Computed values

MS1 gives the (110) surface of ZrIrCuAl [F-43m] (4.4 Å film) an electron work function of 3.76 eV.